compound  case  functional  remark  result
amorphous SiO2 with 4.1 OH per nm²  reaction O-H* + Al(iBu)3 → O-Al(iBu)2* + isobutane (Al(iBu)3 = triisobutylaluminium) at a full inhibitor layer of (dimethylamino)trimethylsilane (bound by SiMe3(NMe2) + H* → SiC3H9* + C2H7N; 2.8 per nm²), less one molecule per cell,, 1.45 nm² cell, gas at 10 Pa  transition-state theory on ωB97M-V//r²SCAN+rVV10  not checked against measurements; one patch of a glass that a learned potential made; the slab has a lower form; with estimated vibrations  base-10 logarithm of the per-site net rate in s⁻¹ at 150 °C, assuming no competing reactions 1.4; base-10 logarithm of the per-site net rate in s⁻¹ at 250 °C, assuming no competing reactions 0.4; base-10 logarithm of the per-site net rate in s⁻¹ at 350 °C, assuming no competing reactions -0.3
hydroxyl-covered (1̄11) face of monoclinic-phase HfO₂ with 2.3 singly coordinated and 2.3 bridging OH species per nm²  RuO4 adsorbed, 1.31 nm² supercell  r²SCAN+rVV10  -  Δμ per cell on adsorption (positive for positive end outward) -0.15 e Å; ZPE correction to the adsorption energy 0.05 eV; molar entropy of adsorption (harmonic) at 250 °C and 1 bar -187 J/(mol K)
bare W(110)  reaction MoO2Cl2 → MoOCl2* + O* at a full inhibitor layer of aniline (bound by aniline → C6H6N* + ½ H2; 2.7 per nm²), 1.48 nm² cell  r²SCAN+rVV10  not checked against measurements; other bonds change too  energy change of reaction from isolated reactants to adsorbed products -3.45 eV
bare Ru(0001)  reaction Ru(tmm)(CO)3 → Ru(tmm)(CO)2* + CO* (Ru(tmm)(CO)3 = tricarbonyl(trimethylenemethane)ruthenium) at a full inhibitor layer of benzenethiol (bound by PhSH → C6H5S* + ½ H2; 1.9 per nm²), less one molecule per cell,, 1.57 nm² cell  rev-vdW-DF2//r²SCAN+rVV10  not checked against measurements; the inhibitors move aside, over an unknown barrier  energy change of reaction from isolated reactants to adsorbed products -3.36 eV
TiN(100) (clean surface)  reaction [C6H6N]* + CCTBA → [C6H6N]Co2(CO)5(C6H10)* + CO (CCTBA = dicobalt hexacarbonyl tert-butylacetylene) at a full inhibitor layer of aniline (bound by aniline → C6H6N* + ½ H2; 4.5 per nm²), less one molecule per cell,, 1.78 nm² supercell, gas pressure 10 Pa  transition-state theory on r²SCAN+rVV10  not checked against measurements; from a constrained structure, not a true saddle; the final products' energy is unknown; with estimated vibrations  base-10 logarithm of the per-site net rate in s⁻¹ at 150 °C, assuming no competing reactions -27.2; base-10 logarithm of the per-site net rate in s⁻¹ at 250 °C, assuming no competing reactions -22.4; base-10 logarithm of the per-site net rate in s⁻¹ at 350 °C, assuming no competing reactions -19.1
clean (111) facet of Cu  reaction [C4H7O2]* + Ru(tmm)(CO)3 → [C4H7O2]Ru(tmm)(CO)2* + CO (Ru(tmm)(CO)3 = tricarbonyl(trimethylenemethane)ruthenium) at a full inhibitor layer of butanoic acid (bound by nPrCOOH → C4H7O2* + ½ H2; 6.1 per nm²), 1.48 nm² supercell  r²SCAN+rVV10  not checked against measurements; from a constrained structure, not a true saddle  ETS relative to the separated reactants 4.17 eV; activation barrier from the adsorbed state 4.57 eV